First-principles data

clean Si(001)-(2×1) surface, reaction SiH4(g) → SiH3* + H* (dissociative adsorption) at neighbouring atoms of two dimers in one row (bare Si and bare Si), 2.36 nm² surface cell by RPBE//r²SCAN+rVV10 (remark: r2SCAN+rVV10 missed its lab check on barriers; a state with two lone dangling bonds may have a lower, spin-polarized form) → activation energy from the adsorbed state 0.24 eV, apparent barrier referenced to separated reactants 0.40 eV, activation energy of the reverse reaction 1.79 eV, Ea,overall (largest energy increase from any state to a later one) 0.40 eV
gas-phase reaction AlMe2(OPh) → AlMe2 + OPh by a collision-limit estimate on ωB97M(2)//PBE0-D3(BJ) (remark: not checked against measurements) → log10 of an upper bound on the high-pressure rate constant in s⁻¹ at 200 °C -28.8, log10 of an upper bound on the high-pressure rate constant in s⁻¹ at 300 °C -20.5, log10 of an upper bound on the high-pressure rate constant in s⁻¹ at 400 °C -14.6
bare tungsten(110), tricarbonyl(cycloheptatriene)molybdenum adsorbed on a full inhibitor layer of acetic acid (bound by AcOH → C2H3O2* + ½ H2; 7.4 per nm²), less one molecule per cell,, 1.48 nm² supercell by optB88-vdW//r²SCAN+rVV10 (remark: not checked against measurements) → E_ads of the molecule (negative = bound) -0.65 eV
reaction C2H6* → 2 CH3* on Si-terminated MnP-type RhSi(011) (axes b < a < c) by RPBE//rev-vdW-DF2 (remark: not checked against measurements) → reaction energy for separately adsorbed reactants and products -0.74 eV
reaction Ni(iPr-amd)* + H* → Ni* + HiPr-amd* on Si-terminated NiSi2(111), HiPr-amd: N,N'-diisopropylacetamidine, iPr-amd: N,N'-diisopropylacetamidinate by rev-vdW-DF2 (remark: this method missed its lab check; a much lower path may exist) → Ea relative to separately adsorbed reactants 1.63 eV
surface reaction Al(N(CH3)2)2F(ads) → Al(N(CH3)2)2(ads) + F(ads) on RuAl(100) with Al termination by harmonic transition-state theory on r²SCAN+rVV10//rev-vdW-DF2 (remark: the same calculation in rev-vdW-DF2 missed its lab check on barriers) → 200 °C forward rate constant, log10(k/s⁻¹) -1.5, 300 °C forward rate constant, log10(k/s⁻¹) 1.1, 400 °C forward rate constant, log10(k/s⁻¹) 2.9, log10 of the reverse rate coefficient in s⁻¹ per surface site at 300 °C, for unit coverages of the reacting species 10.4, reactive sticking coefficient at 300 °C (log10) 0.0
α-quartz silicon(IV) oxide [P3_221], carbon substituting for silicon (CSi), charge +1, spin 1/2, about C1 symmetry, nucleus: O with 1 Si at 1.66 Å, with the most spin by DD-PBE0 on HSE06 geometries → ¹⁷O Fermi contact term -49.3 MHz, electron–nuclear dipolar coupling constant T for ¹⁷O (A∥ = A_iso + 2T) -137 MHz, CQ(¹⁷O) -16.2 MHz, N↑ − N↓ in the atom's Voronoi cell 0.953 electrons
cubic gallium monophosphide, zinc in an interstitial position (Zn_i), +2 charge state, 1 × 10²⁰ defects per cm³, excluding phonon scattering by free carriers by PBEsol (partly with r²SCAN force constants) + T-matrix and Boltzmann transport (remark: the same calculation in r2SCAN missed its lab check on dopants that give free carriers; the defect's scattering is probably a little low) → lattice thermal conductivity at 300 K with defect scattering from force-constant changes only (defect mass neglected) 54.6 W/(m K)
cobalt monosilicide (CoSi) [P2_13], unsupported (100) film with a thickness of 1.75 nm, made, 32 atomic planes, top and bottom Co/Si-terminated and truncated 1.32 Å above the next Co/Si plane by PBEsol on rescaled r²SCAN geometries (remark: not checked against measurements) → E − E_bulk per atom at 0 K 0.225 eV/atom, excess energy normalized by the nominal surface area at 0 K 3.00 J/m^2
N at the Σ11 (113)[1-10] symmetric tilt grain boundary in bcc Mo, one solute atom per 0.99 nm² by RPBE (remark: the same calculation in r2SCAN missed its lab check) → min E_seg vs. interstitial solute in bulk Mo (E_seg < 0: segregation favored) -2.27 eV
cubic indium sesquioxide, copper substituting for indium (CuIn), charge +1, spin 3/2, on the In site with 6 O at a mean 2.18 Å, about C1 symmetry, nucleus: Cu with 6 O at 1.99 to 2.08 Å, part of the defect and with the most spin by r²SCAN on HSE06 geometries (remark: not checked against measurements; the ground state is unsure) → ⁶³Cu quadrupole coupling constant CQ 1.90 MHz
gaseous Mo(MeCp)2, name: bis(methylcyclopentadienyl)molybdenum by B2GP-PLYP-D3(BJ)//ωB97X-D3(BJ) (remark: the singlet is spin-contaminated, so the true gap is probably about twice this) → electronic energy difference (singlet minus triplet) 0.26 eV